Computed values

Q: What does WC give for Na substituting for Zn in chalcopyrite ZnGeAs2 (space group I-42d) (1 in 8)?
A: The calculated energy gap between occupied and unoccupied states is 0.000 eV.

Q: What does r2SCAN meta-GGA give for trigonal Sr6PdNi (space group P-31c)?
A: The calculated energy gap between occupied and unoccupied states is 0.000 eV.